Simulation summary

When bilayer Ta2MoS6 is calculated with r²SCAN+rVV10, the interfacial normal stiffness is 79.5 GPa/nm, the interlayer sliding stiffness is 20.6 GPa/nm and the z$_{min}$(upper-layer nuclei) − z$_{max}$(lower-layer nuclei) is 3.014 Å. When the ZrS$_{3}$ bilayer is calculated with r²SCAN+rVV10, the interfacial normal stiffness is 62.6 GPa/nm, the interlayer sliding stiffness is 18.4 GPa/nm and the z$_{min}$(upper-layer nuclei) − z$_{max}$(lower-layer nuclei) is 3.026 Å. We ran r²SCAN+rVV10 on bilayer YTe3 and found that its interfacial normal stiffness is 53.3 GPa/nm, its interlayer sliding stiffness is 14.5 GPa/nm and its z$_{min}$(upper-layer nuclei) − z$_{max}$(lower-layer nuclei) is 3.733 Å. We ran r²SCAN+rVV10 on the AlTe bilayer and found that its interfacial normal stiffness is 34.5 GPa/nm, its interlayer sliding stiffness is 9.4 GPa/nm and its z$_{min}$(upper-layer nuclei) − z$_{max}$(lower-layer nuclei) is 3.616 Å. We ran r²SCAN+rVV10 on bilayer PbSb2Te4 and found that its interfacial normal stiffness is 30.5 GPa/nm, its interlayer sliding stiffness is 17.5 GPa/nm and its z$_{min}$(upper-layer nuclei) − z$_{max}$(lower-layer nuclei) is 2.941 Å. We ran r²SCAN+rVV10 on bilayer CrSbS4 and found that its interfacial normal stiffness is 49.0 GPa/nm, its interlayer sliding stiffness is 17.7 GPa/nm and its z$_{min}$(upper-layer nuclei) − z$_{max}$(lower-layer nuclei) is 2.931 Å. We ran r²SCAN+rVV10 on bilayer CrCuP2S6 (remark: this method failed a lab check: normal stiffness) and found that its interfacial normal stiffness is 54.3 GPa/nm. We ran r²SCAN+rVV10 on bilayer NbSe2 and found that its interfacial normal stiffness is 72.0 GPa/nm, its interlayer sliding stiffness is 22.8 GPa/nm and its z$_{min}$(upper-layer nuclei) − z$_{max}$(lower-layer nuclei) is 3.035 Å.